Calculated properties

compound, functional, remark, segregation energy referenced to the solute's lowest-energy site in bulk Ru (negative values favor segregation) [eV]
S diffusion along the symmetric tilt grain boundary of hcp Ru with boundary plane (10-11) and tilt axis [1-210], RPBE, the same calculation in r2SCAN missed its lab check, -0.96